DFT (r2SCAN) run on HfZnAl2 (P4/mmm) finished: energy of formation = -0.4 eV/atom
DFT (r2SCAN) run on Ga₃Rh₄Zn (R3̄m, #166) finished: mean Bader charge (Rh) = -0.63 e, mean Bader charge (Zn) = 0.53 e, mean Bader charge (Ga) = 0.67 e
r2SCAN+U run on paraelectric hexagonal MnO₃Y finished: electron mass (in the ab plane) = 0.63 m_e, electron mass (along c) = 27 m_e
r2SCAN+rVV10 run on BaPb₃S₄ (Cmmm, #65) finished: hole mass (along c) = 0.19 m_e, hole mass (along a) = 0.20 m_e, hole mass (along b) = 0.21 m_e